DFT results

With HSEsol, we obtain for the (100) facet of CrBaO4 (#62) (4.5 Å film) a CBM depth below vacuum of 3.26 eV. Calculations on a thin film exposing the (11-20) face of ScYRb2S4 (about 8 Å thick) with HSE12 yield a CBM depth below vacuum of 1.60 eV. Calculations on the (001) facet of GaLaSe2 (#63) (8.4 Å film) with r²SCAN yield a CBM depth below vacuum of 3.82 eV. Calculations on the (110) facet of Nb2SnBaO8 (#12) (10.0 Å film) with LDA yield a CBM depth below vacuum of 2.97 eV. With HISS, we obtain for the (100) surface of MgCdTe2 (Pmn21) (11.4 Å film) a CBM depth below vacuum of 3.24 eV. With HISS, we obtain for V substituting for Zr in a sheet of ZrS2 (6.25% V) (remark: doubtful) a CBM depth below vacuum of 5.62 eV. Calculations on an ultrathin sheet of Bi2ScSbSe6 with LDA (remark: doubtful) yield a CBM depth below vacuum of 5.09 eV. With r2SCAN+SOC, we obtain for the (11-20) facet of InZnAsSe (#160) (12.5 Å film) a CBM depth below vacuum of 4.08 eV. With HSEsol, we obtain for the (001) facet of TiO2 (#62) (13.6 Å film) a CBM depth below vacuum of 3.60 eV. In experiments on TiO2 (rutile, P42/mnm), the electron affinity is 3.9 eV (approximate). Calculations on an ultrathin sheet of TeAsI (#11) (2 layers) with rVV10 yield a CBM depth below vacuum of 4.57 eV. Calculations on an ultrathin sheet of WO2Cl2 (#9) (2 layers) with r²SCAN yield a CBM depth below vacuum of 5.85 eV. Calculations on an ultrathin sheet of Sn2TeS6 (#162) (4 layers) with rev-vdW-DF2 yield a CBM depth below vacuum of 5.19 eV. With GGA-PBEsol, we obtain for the (010) facet of AlGa3InSb5 (#8) (4.4 Å film) a CBM depth below vacuum of 3.85 eV. Calculations on the (010) facet of ordered PbS0.5Se0.5 (#69) (15.0 Å film) with GGA-PBEsol yield a CBM depth below vacuum of 3.76 eV. With HISS, we obtain for the (010) surface of Cd3ZnSe3Te (Cm) (8.6 Å film) a CBM depth below vacuum of 3.73 eV. With HISS, we obtain for the (11-20) facet of Cd2RbCsP2 (#164) (6.6 Å film) a CBM depth below vacuum of 2.62 eV.